DFT results

At the DFT-PBE level, MgZn₇O₈ in Pm, monoclinic shows a conduction-band effective mass of 0.17 m0. According to DFT (LDA), ZnMnS2 in R3m (on the lattice of CdMnS2) has a conduction-band effective mass of 0.11 m0. At the PBEsol+D3(BJ) level, In2GaAlO6 in P-6m2 shows a conduction-band effective mass of 0.22 m0. According to DFT-PBE, Zn₂Ga₂O₅ in P6₃/mmc, hexagonal (on the lattice of Zn2In2O5) has a conduction-band effective mass of 0.10 m0. According to DFT-PBE, NaCuH2S2 in Pccm (+0.5% biaxial strain in the (010) plane) has a conduction-band effective mass of 0.34 m0. According to DFT-r2SCAN, HgZn7SeTe7 in Pm (-2% uniaxial strain along [001]) has a conduction-band effective mass of 0.15 m0. In experiments on AgCl (Fm-3m) at ambient pressure, the electron mass is 0.43 m_e. At the DFT-PBEsol level, rock salt AgCl in Fm-3m, cubic (at 2 GPa) shows a conduction-band effective mass of 0.25 m0. According to DFT-PBE, K₆TaNbO₁₆ in C2, monoclinic (-2% biaxial strain in the (001) plane) has a conduction-band effective mass of 3.81 m0. According to DFT-PBEsol, HfZr₃O₈ in Pmm2, orthorhombic (-0.8% uniaxial strain along [010]) has a conduction-band effective mass of 0.79 m0. At the DFT (LDA) level, CdMnSeTe in R3m, rhombohedral (remark: not the ground state) shows a conduction-band effective mass of 0.69 m0. According to DFT-PBE, SnSiC2 in P3m1 (P3m1 order with 38% unlike pairs) has a conduction-band effective mass of 0.38 m0. At the DFT-PBE level, ScY₃O₆ in P-3m1, trigonal (on the lattice of ScIn3O6) shows a conduction-band effective mass of 0.67 m0. According to DFT-PBEsol, InScN₂ in R3m, rhombohedral has a conduction-band effective mass of 0.20 m0. At the DFT-PBEsol level, Li₂H₂SeO₅ in P2₁, monoclinic shows a conduction-band effective mass of 0.75 m0. At the DFT-PBEsol level, NaBeAs in F-43m, cubic shows a conduction-band effective mass of 0.36 m0. According to PBE+D4, K₂NaGaP₂ in Ibam, orthorhombic (+3% uniaxial strain along [010], other dimensions held) has a conduction-band effective mass of 0.17 m0. According to DFT-PBE, ScInO₃ in R32, rhombohedral (+1% biaxial strain in the (0001) plane) has a conduction-band effective mass of 0.34 m0. At the rSCAN level, ScAl₃N₄ in Pm-3m, cubic shows a conduction-band effective mass of 0.40 m0. At the optB86b-vdW level, Pb₂F₂ClBr in P4mm, tetragonal (-3% uniaxial strain along [100]) shows a conduction-band effective mass of 0.46 m0. According to DFT-PBE, hexagonal La₂O₃ (remark: doubtful) has a conduction-band effective mass of 1.34 m0. At the DFT-PBE level, Ba₃Pb₃Nb₄S₁₆ in C2/m, monoclinic shows a conduction-band effective mass of 0.91 m0. At the RPBE level, BaSrHf₂O₆ in P4/mmm, tetragonal (+1.6% biaxial strain in the (110) plane) shows a conduction-band effective mass of 0.51 m0. At the DFT-PBEsol level, BaSrNBr in R3m, rhombohedral (+2.4% uniaxial strain along [0001]) shows a conduction-band effective mass of 0.60 m0. According to TPSS, orthorhombic ZnSiN2 in Pna21 (-0.5% biaxial strain in the (001) plane) has a conduction-band effective mass of 0.35 m0.